Calculated properties

Compound, Space group, Case, Theory, Remark, ρλ along the c-axis [10⁻¹⁶ Ω m²]
AgCu2, I4/mcm, -, DFT (PBEsol), -, 10.99
intermetallic Ca4AgZn, P4/mmm, -, r2SCAN meta-GGA, -, 15.03
intermetallic SrRu2Ga3, P6/mmm, constrained to the CaRu2Ga3 lattice, DFT (PBEsol), -, 9.173
silver copper silicide Ag4CuSi, P4/mmm, -, r2SCAN meta-GGA, -, 13.79
RhB, P-6m2, -, MS2, -, 24.38
hcp Rh, P63/mmc, -, DFT-LDA, -, 2.628
TaW2N3, R32, -, r2SCAN meta-GGA, -, 6.867
barium gold germanide BaAuGe3, I4mm, constrained to the BaIrGe3 lattice, r2SCAN meta-GGA, -, 65.53
yttrium gallium germanide YGa2Ge2, P-3m1, -, DFT (PBEsol), doubtful, 35.86
intermetallic Hf4PtPd, P4/mmm, -, r2SCAN meta-GGA, -, 14.64
calcium rhodium zinc boride CaRh2Zn2B, P4/mmm, -, r2SCAN meta-GGA, -, 14.95
barium magnesium germanide BaMg2Ge2, I4/mmm, -, r2SCAN meta-GGA, -, 63.55